DFT results

Formula & Symmetry & System & Theory & Remark & Result \\
\hline
PtAl$_{4}$Ge & P4/mmm, tetragonal & (101) surface, thickness t = 3.4 Å & r2SCAN+SOC & - & density of states within about 0.2 eV of the Fermi level 0.285 states/eV per atom \\
TiTaCu & P4/nmm, tetragonal & (100) surface, thickness t = 9.5 Å & r2SCAN+D3(BJ) & - & density of states within about 0.2 eV of the Fermi level 0.920 states/eV per atom \\
YInBi$_{2}$ & P4/mmm, tetragonal & (110) surface, thickness t = 5.9 Å & PBEsol & - & density of states within about 0.2 eV of the Fermi level 0.547 states/eV per atom \\
CaZnIn$_{4}$ & - & (110)-oriented film, about 13 Å thick, orientation given in the ordered crystal's axes, with magnesium in place of the outermost calcium & PBEsol & - & density of states within about 0.2 eV of the Fermi level 0.371 states/eV per atom \\
Nb$_{6}$Mo$_{5}$Rh & Immm, orthorhombic & (001) surface, thickness t = 20.3 Å & HSE12 & - & density of states within about 0.2 eV of the Fermi level 0.498 states/eV per atom \\
Cu$_{11}$Al & P$\bar{6}$2m, hexagonal & (10$\bar{1}$0) surface, thickness t = 7.6 Å & r²SCAN & doubtful & density of states within about 0.2 eV of the Fermi level 0.379 states/eV per atom \\
Mn2Rh6B & Fm-3m & (111) surface, 8.9 Å film & HSE06 & - & density of states within about 0.2 eV of the Fermi level 0.469 states/eV per atom; spin polarisation near the Fermi level 1.97 %; largest spin moment on one atom 4.571 μB \\
AgIn$_{4}$ & I4/m, tetragonal & (100) surface, thickness t = 10.3 Å & HSE06 & doubtful & density of states within about 0.2 eV of the Fermi level 0.291 states/eV per atom \\
Hf$_{5}$Co$_{4}$Zn & P4/mmm, tetragonal & - & HSE06 & - & density of states within about 0.2 eV of the Fermi level 0.302 states/eV per atom; spin polarisation near the Fermi level 70.14 %; largest spin moment on one atom 1.672 μB \\
TiNb$_{4}$C$_{4}$ & I4/m, tetragonal & (001) surface, thickness t = 6.7 Å & HSE12s & doubtful & density of states within about 0.2 eV of the Fermi level 0.295 states/eV per atom \\
Nb2W6Mo3 & C2/m & (110) surface, 8.8 Å film & HSE06 & - & density of states within about 0.2 eV of the Fermi level 0.611 states/eV per atom \\
Y$_{4}$RuNi$_{3}$ & P4/mmm, tetragonal & (110) surface, thickness t = 11.8 Å & HSE06 & - & density of states within about 0.2 eV of the Fermi level 0.572 states/eV per atom \\
MgSc$_{2}$In & Pmmm, orthorhombic & - & HSE06 & - & density of states within about 0.2 eV of the Fermi level 0.480 states/eV per atom; mean Fermi velocity 4.182 10⁵ m/s \\
MgHfZn & P4/nmm, tetragonal & (100) surface, thickness t = 6.4 Å & BEEF-vdW & - & density of states within about 0.2 eV of the Fermi level 0.786 states/eV per atom \\
Ba$_{2}$Ag & - & (100)-oriented film, ≈12-Å-thick layer & AM05 & - & density of states within about 0.2 eV of the Fermi level 0.822 states/eV per atom \\
RhSb & - & (001)-oriented film, ~10 Å thick, outermost Sb replaced by Bi & TM & - & density of states within about 0.2 eV of the Fermi level 0.390 states/eV per atom \\
Y$_{5}$RuAg$_{4}$ & - & (101)-oriented film, about 10 Å thick, orientation given in the ordered crystal's axes, with copper in place of the outermost silver & PBEsol & - & density of states within about 0.2 eV of the Fermi level 0.911 states/eV per atom \\
HfZr$_{2}$NbN$_{4}$ & P4/mmm, tetragonal & - & SG4 & - & density of states within about 0.2 eV of the Fermi level 0.321 states/eV per atom \\
Zr$_{2}$InAl & P4/mmm, tetragonal & - & r²SCAN & - & density of states within about 0.2 eV of the Fermi level 0.655 states/eV per atom; mean Fermi velocity 4.258 10⁵ m/s \\
MgLa$_{2}$Y & P4mm, tetragonal & (110) surface, thickness t = 10.4 Å & MS-B86bl & - & density of states within about 0.2 eV of the Fermi level 1.360 states/eV per atom \\
Ta$_{2}$Nb$_{9}$ & C2/m, monoclinic & (001) surface, thickness t = 12.4 Å & r²SCAN & - & density of states within about 0.2 eV of the Fermi level 1.264 states/eV per atom \\
Ta$_{2}$WC$_{3}$ & I4/mmm, tetragonal & (001) surface, thickness t = 13.2 Å & HSE06 & - & density of states within about 0.2 eV of the Fermi level 0.327 states/eV per atom \\
YPt$_{2}$Sn & P6$_{3}$/mmc, hexagonal & (10$\bar{1}$0) surface, thickness t = 11.7 Å & HISS & - & density of states within about 0.2 eV of the Fermi level 0.319 states/eV per atom \\
SrAuZn2Sn & I4mm & (100) surface, 4.4 Å film & HSE06 & - & density of states within about 0.2 eV of the Fermi level 0.266 states/eV per atom \\
CaFePN & P4/nmm, tetragonal & (100) surface, thickness t = 3.6 Å & r²SCAN & - & density of states within about 0.2 eV of the Fermi level 0.289 states/eV per atom; spin polarisation near the Fermi level 21.90 %; largest spin moment on one atom 2.236 μB \\
NbMoN & P4/nmm, tetragonal & (100) surface, thickness t = 7.7 Å & HISS & - & density of states within about 0.2 eV of the Fermi level 0.502 states/eV per atom \\
Sr2Ni3 & P-3m1 & - & PBEsol & - & density of states within about 0.2 eV of the Fermi level 0.865 states/eV per atom; shear modulus (Hill average) 19.00 GPa; Young's modulus (Hill average) 49.32 GPa; elastic constant C11 127.4 GPa; elastic constant C12 41.30 GPa; elastic constant C13 7.05 GPa \\
CaRh2B2 & Fddd & (010) surface, 9.2 Å film & PBEsol & - & density of states within about 0.2 eV of the Fermi level 0.390 states/eV per atom \\
Sc$_{3}$RuCo$_{2}$Sn$_{3}$ & P$\bar{6}$2m, hexagonal & - & BEEF-vdW & - & density of states within about 0.2 eV of the Fermi level 0.699 states/eV per atom; spin polarisation near the Fermi level -6.32 % \\
Ru$_{2}$CoNiAl$_{4}$ & I4/mmm, tetragonal & - & r²SCAN & - & density of states within about 0.2 eV of the Fermi level 0.458 states/eV per atom \\
Zr$_{3}$TiAs$_{4}$ & P3m1, trigonal & (11$\bar{2}$0) surface, thickness t = 9.3 Å & r2SCAN+SOC & - & density of states within about 0.2 eV of the Fermi level 0.570 states/eV per atom \\
Hf2CrRh & P4/mmm & (110) surface, 9.0 Å film & PBEsol & - & density of states within about 0.2 eV of the Fermi level 0.880 states/eV per atom; spin polarisation near the Fermi level -51.05 %; largest spin moment on one atom 2.561 μB \\